Computed values

amorphous SiO2 with 4.1 OH groups/nm², Si atom (in a molecule with no bond to the surface; bonded to H and 3 N) of intact adsorbed SiH(NMe2)3, coverage 0.69 per nm²; HSE06 ΔSCF on r2SCAN+rVV10 geometries (remark: not checked against measurements; one small patch, and a learned potential made the glass; the surface is metastable, as it has a lower form); core-level Si 2p3/2 binding-energy shift (relative to Si bonded to H and 3 N in gaseous SiH(NMe2)3): 0.58 eV
V_O filled by one H in amorphous InGaZnO4 (cooling rate = 270 K/ps), mean over sites; HSE (remark: a learned potential made the glass; not checked against measurements; the RPA puts such levels lower in energy; leaves out sites that trap nothing, so probably too deep for the whole film; some of its traps are shallow in r2SCAN, and may ionise in a larger cell); (1+/1−) charge transition level below the CBM: -0.58 eV; Ec − E(+1/-1), both charge states taken after any downhill hop: -0.72 eV